Calculated properties

Compound	Symmetry	Case	Functional	Remark	Result
orthorhombic AlPt₃SnZn₃	No. 38	at 6 GPa	GGA-PBE	-	density of states within about 0.2 eV of the Fermi level 0.291 states/eV per atom
rhombohedral N₂TiZr	No. 166	-	PW91	-	density of states within about 0.2 eV of the Fermi level 0.410 states/eV per atom; mean Fermi velocity 6.521 10⁵ m/s
trigonal Au₃Bi₂	No. 164	-	GGA-PBE	-	density of states within about 0.2 eV of the Fermi level 0.483 states/eV per atom
KLaZrNbO6	F-43m	-	DFT-LDA	-	density of states within about 0.2 eV of the Fermi level 0.252 states/eV per atom
tetragonal CdPtSb₃	No. 107	-	DFT-LDA	-	density of states within about 0.2 eV of the Fermi level 0.508 states/eV per atom
monoclinic AlCuIr	No. 12	at 8 GPa	revPBE	-	density of states within about 0.2 eV of the Fermi level 0.501 states/eV per atom
orthorhombic MoSi₂Ti	No. 25	-	RPBE	-	density of states within about 0.2 eV of the Fermi level 0.460 states/eV per atom; mean Fermi velocity 5.127 10⁵ m/s
SnTiC2	R-3m	on the lattice of SnTiN2	r²SCAN	-	density of states within about 0.2 eV of the Fermi level 0.429 states/eV per atom; mean Fermi velocity 4.947 10⁵ m/s
ZrTiNbN3	P3m1	-	rev-vdW-DF2	-	density of states within about 0.2 eV of the Fermi level 0.394 states/eV per atom
rhombohedral AuIn₂	No. 160	-1.5% uniaxial strain along [0001]	GGA-PBE	-	density of states within about 0.2 eV of the Fermi level 0.439 states/eV per atom; mean Fermi velocity 10.74 10⁵ m/s; energy relative to the unstrained cell 0.557 meV/atom; uniaxial stress, positive in tension -0.327 GPa
trigonal Ni₂RuSi₆	No. 164	on the lattice of RuMo2Si6	r²SCAN	-	density of states within about 0.2 eV of the Fermi level 0.582 states/eV per atom
BiGaGeTe₄	-	atomically thin sheet, on the lattice of GeBiSbTe4	GGA-PBE	-	density of states within about 0.2 eV of the Fermi level 0.306 states/eV per atom
hexagonal Se₄TaV	No. 187	-3% biaxial strain in the (0001) plane	PBE+D3(BJ)	-	density of states within about 0.2 eV of the Fermi level 0.637 states/eV per atom; spin polarisation near the Fermi level -11.09 %; largest spin moment on one atom 0.845 μB; energy relative to the unstrained cell 23.94 meV/atom; mean in-plane stress, positive in tension -6.392 GPa
tetragonal Ba₂O₆PbTi	No. 123	-	revPBE	doubtful	density of states within about 0.2 eV of the Fermi level 0.032 states/eV per atom
hexagonal MoS₄V	No. 187	at 2 GPa	DFT-LDA	-	density of states within about 0.2 eV of the Fermi level 0.494 states/eV per atom; largest spin moment on one atom 0.000 μB
hexagonal Fe₃GeOS₄	No. 187	-	GGA-PBE	-	density of states within about 0.2 eV of the Fermi level 1.051 states/eV per atom; spin polarisation near the Fermi level -46.73 %; largest spin moment on one atom 3.271 μB
orthorhombic AuCuO₄	No. 38	at 1 GPa	optB88-vdW	-	density of states within about 0.2 eV of the Fermi level 0.632 states/eV per atom
monoclinic GeSi₃TiZr	No. 5	-1% biaxial strain in the (001) plane	r²SCAN	-	density of states within about 0.2 eV of the Fermi level 0.333 states/eV per atom
TiTaC2	R-3m	-	DFT-LDA	-	density of states within about 0.2 eV of the Fermi level 0.298 states/eV per atom; mean Fermi velocity 6.696 10⁵ m/s
tetragonal CaGe₂Pd₂	No. 139	+3% biaxial strain in the (001) plane	SCAN	-	density of states within about 0.2 eV of the Fermi level 0.499 states/eV per atom
tetragonal PtSi₂Ta	No. 123	-	GGA-PBE	-	density of states within about 0.2 eV of the Fermi level 0.512 states/eV per atom; mean Fermi velocity 5.434 10⁵ m/s
tetragonal FeLi₂NiO₄	No. 119	+1.6% biaxial strain in the (110) plane	vdW-DF-cx	-	density of states within about 0.2 eV of the Fermi level 0.589 states/eV per atom; spin polarisation near the Fermi level -45.41 %; largest spin moment on one atom 2.884 μB
orthorhombic HgPb₂Se₃	No. 71	-	DFT-LDA	doubtful	density of states within about 0.2 eV of the Fermi level 0.131 states/eV per atom
Zn4As2S	P4/mmm	-	WC	doubtful	density of states within about 0.2 eV of the Fermi level 0.318 states/eV per atom
orthorhombic ReW₂	No. 69	+1% biaxial strain in the (001) plane	DFT-LDA	-	density of states within about 0.2 eV of the Fermi level 0.784 states/eV per atom; mean Fermi velocity 6.623 10⁵ m/s
A15 Ta3Si	Pm-3n	+3% uniaxial strain along [110]	GGA-PBE	-	density of states within about 0.2 eV of the Fermi level 1.068 states/eV per atom; energy relative to the unstrained cell 8.979 meV/atom; uniaxial stress, positive in tension 5.803 GPa
monoclinic AsNiS₃	No. 12	on the lattice of NiPS3	rev-vdW-DF2	-	density of states within about 0.2 eV of the Fermi level 0.770 states/eV per atom
La2RuAlO6	P4/mmm	-	GGA-PBEsol	-	density of states within about 0.2 eV of the Fermi level 0.339 states/eV per atom; spin polarisation near the Fermi level -10.49 %; largest spin moment on one atom 0.209 μB
cubic O₆ReSr₂Zn	No. 225	-	GGA-PBEsol	-	density of states within about 0.2 eV of the Fermi level 0.430 states/eV per atom; spin polarisation near the Fermi level 69.53 %; largest spin moment on one atom 0.571 μB
cubic ScTe	No. 225	on the lattice of ScSe	DFT-LDA	-	density of states within about 0.2 eV of the Fermi level 0.487 states/eV per atom; mean Fermi velocity 7.603 10⁵ m/s
orthorhombic Mo₃Ru₄Ti	No. 65	on the lattice of TiNb3Ru4	GGA-PBEsol	-	density of states within about 0.2 eV of the Fermi level 0.721 states/eV per atom
trigonal CNbTa	No. 156	-	DFT-LDA	doubtful: the k-mesh, or the interpolation on it, may be too coarse	density of states within about 0.2 eV of the Fermi level 0.298 states/eV per atom